Formula; Case; Method; Remark; Formation energy of substitutional Cl on the Si site relative to HCl(g) − 1/2 H2(g) and Si(s) [eV]; Segregation energy E_seg with respect to the same type of site at a depth of 5.1 Å (negative if this site is favoured) [eV]
Cl in place of one Si atom 0.3 Å below the Si-terminated C49-TiSi2(021) surface; axes a < c < b, Cl relaxes off the site; r2SCAN+rVV10 on rescaled rev-vdW-DF2 geometries; "the same calculation in rev-vdW-DF2 missed its lab check on pure metals; the real surface would probably be partly covered by its own adatoms"; -0.95; -3.76